DFT results

Ba6Se4S (C2/m), +2% biaxial strain in the (100) plane; r²SCAN; d_max from S to its first coordination shell: 3.286 angstrom; relative change in the (100) interplanar spacing: -1.688 %
MnP-type VS, (010) in-plane biaxial strain of -0.8%; r²SCAN; d_max from S to its first coordination shell: 2.498 angstrom; relative change in the (010) interplanar spacing: 0.651 %